Computed values

Crystal, Space group, expt., Method, ρ_calc [g/cm^3], Average nearest-neighbour interatomic distance [angstrom], Unit-cell parameter a [angstrom], Unit cell dimension c [angstrom], Average Nb-site bond length (5 nearest neighbors) [angstrom]
Nb2O5, I4/mmm, Nb2O5 (monoclinic): density 4.6 g/cm³, LDA, 3.414, 1.895, 5.196, 9.576, 1.902